First-principles data

formula  symmetry  case  functional  result
BaAu2SnS4  C2221  at 600 K  r2SCAN+rVV10  median heat-carrier speed in the least thermally conductive direction 0.99 km/s; median phonon scattering time for heat-carrying modes in the direction of poorest heat conduction 12 ps
2H-tungsten(IV) sulfide  P6_3/mmc  600 K  r2SCAN+rVV10  median group velocity of heat-carrying phonons along the direction of highest thermal conductivity 2.4 km/s; median τ of heat-carrying phonons along the κ_max direction 33 ps
tetragonal FeIn2S4 (iron diindium tetrasulfide)  I-42m  300 K  r2SCAN+rVV10  a-axis κph within one 100 nm crystallite 4.2 W m-1 K-1; κL along b in a single 100 nm grain 4.2 W m-1 K-1; lattice thermal conductivity along the c axis within a single 100 nm grain 3.8 W m-1 K-1
cubic Cu4Al  P2_13  600 K  r²SCAN  median free path ℓ of the phonons that carry heat 9.2 nm; median group velocity vg of the heat carriers 2.5 km/s; κ-weighted median phonon relaxation time 2.9 ps
hexagonal LaSeF (lanthanum fluoroselenide)  P-6m2  300 K  r²SCAN  κph 7.2 W m-1 K-1; lattice thermal conductivity κ_pure of isotopically pure material 7.4 W m-1 K-1; phonon thermal conductivity for a grain size of 100 nm 5.3 W m-1 K-1; lattice heat diffusivity 4.0 mm²/s; CV 1.81 MJ/(m³ K); heat-capacity-weighted anharmonic phonon linewidth as a percentage of frequency 1.2
NaBaCe2(CO3)4F  P63/mmc  -  r2SCAN+U  centroid of the Na-projected phonon DOS 188 cm^-1; centroid of the Ba-projected phonon DOS 85 cm^-1; centroid of the Ce-projected phonon DOS 130 cm^-1; centroid of the C-projected phonon DOS 1014 cm^-1; centroid of the O-projected phonon DOS 495 cm^-1; centroid of the F-projected phonon DOS 201 cm^-1
monoclinic BaAs2P  C2/m  300 K  r2SCAN+rVV10  cubic anharmonic force as a percentage of the harmonic force at classical thermal displacements 18; four-phonon share of heat-carrying phonon scattering in per cent 6; percentage contribution of tunneling to thermal conductivity 3
monoclinic ZnGe(PO4)2  C2/m  -  r²SCAN  upper limit of the phonon spectrum 1248 cm^-1; highest longitudinal-optic mode frequency at the Brillouin zone centre 1248 cm^-1; first moment of the normalized phonon density of states 507 cm^-1; ΘD from the first moment of the phonon DOS 974 K; largest phonon band gap 177 cm^-1; zero-point vibrational energy (ZPVE) 94.4 meV/atom
tetragonal CrGeNbO6  P4_2nm  -  r2SCAN+U  lattice vibrational free energy at 50 K 77 meV/atom; lattice vibrational free energy at 100 K 76 meV/atom; lattice vibrational free energy at 200 K 70 meV/atom; lattice vibrational free energy at 298 K 58 meV/atom; lattice vibrational free energy at 600 K -14 meV/atom; lattice vibrational free energy at 1000 K -164 meV/atom
tetragonal KSb4F13  I-4  -  HSE  ε_inf 2.51; index of refraction (n) 1.58; linear birefringence 0.006; below-bandgap Fresnel reflectance 0.051; electronic contribution to the polarizability 23.2 Å³ per formula unit
PrV2O6(IO3)  Pbcm  at 600 K  r²SCAN  median free path ℓ of the phonons that carry heat 2.1 nm; median group velocity vg of the heat carriers 2.2 km/s; κ-weighted median phonon relaxation time 1.1 ps
orthorhombic LaPO4 (lanthanum(III) phosphate)  Cmcm  -  r²SCAN  root-mean-square displacement of La along one axis at 298 K 0.075 Å; root-mean-square displacement of P along one axis at 298 K 0.074 Å; root-mean-square displacement of O along one axis at 298 K 0.102 Å